Computed values

Experimentally, SnO (P4/nmm) has an electron affinity of 3.8 eV (printed film about 4 nm thick, UPS). rev-vdW-DF2 gives a sheet of α-SnO (space group P4/nmm) (2 layers) an electron affinity of 3.6 eV.